Simulation summary

1. HoPtAs (P63/mmc): r2SCAN (remark: metallic, and in good metals electrons carry most of the heat) Wiedemann–Franz electronic thermal conductivity at 300 K 16 W/(m K), K/μ 2.55, longitudinal elastic wave velocity (vl) 3.97 km/s, transverse speed of sound 2.02 km/s, average speed of sound 2.26 km/s, TD 249 K, amorphous limit of the lattice thermal conductivity 0.61 W/(m K)
2. YU2N2S3 (I4/mmm): r2SCAN E_form -2.0 eV atom⁻¹
3. SnCrMg14 (Amm2): r2SCAN average Cr Bader charge -2.98 e, average Sn Bader charge -2.69 e
4. Mg23Nd6C (Fm-3m): r2SCAN (remark: metallic, and in good metals electrons carry most of the heat) K/μ 1.64, longitudinal elastic wave velocity (vl) 4.91 km/s, transverse speed of sound 2.85 km/s, average speed of sound 3.16 km/s, TD 323 K, amorphous limit of the lattice thermal conductivity 0.69 W/(m K)
5. CaBaAsH (P6_3mc): r²SCAN+rVV10 number of 5p electrons per barium atom in filled states 6.0, barycentre of the filled part of the Ba 5p band referenced to the valence band edge Ev -12.64 eV, number of 4s electrons per arsenic atom in filled states 1.8, barycentre of the filled part of the As 4s band referenced to the valence band edge Ev -8.59 eV, number of 4p electrons per arsenic atom in filled states 5.0, barycentre of the filled part of the As 4p band referenced to the valence band edge Ev -0.49 eV
6. Hf3CP (Cmcm): r2SCAN DOS at EF with SOC 0.35 per eV per atom, cohesive energy with SOC 6.95 eV atom⁻¹
7. BiDyRb2Se4 (P2/m): r²SCAN+rVV10 shifted to the HSE06 gap (remark: 4f levels left out) calculated onset energy in excess of the band gap Eg 0.30 eV, absorption threshold for vertical transitions at α = 10 μm⁻¹ 3.19 eV, absorption coefficient at 589 nm from direct transitions 0.00 per μm, ideal solar cell efficiency for a 0.5 μm thick absorber with direct absorption only 8.0 %
8. ZnIr4Ca2P3 (P-4m2): r2SCAN unscreened Drude plasma energy 3.31 eV, unscreened plasma energy (minimum over polarisation directions) 2.79 eV, energy of the lowest-lying plasmon 19.52 eV, αs (opaque sample) 46 %, light transmittance τv of a 10 nm layer 23 %, hyperbolic bandwidth 0.00 eV